Computed values

r2SCAN+rVV10 run on (NHXeSF5)(AsF6) [P-1] finished: calculated Eg^dir (with SOC) = 3.10 eV
r2SCAN+rVV10 shifted to the HSE06 gap run on C4H8Cl3NO [Cc] finished: direct absorption onset at α = 1 μm⁻¹ = 5.42 eV, calculated absorption threshold measured from the band-gap energy = 0.17 eV, direct absorption onset at α = 10 μm⁻¹ = 6.43 eV, α at 589 nm (direct transitions only) = 0.00 per μm, ideal PCE at 0.5 μm absorber thickness (direct transitions only) = 0.0 %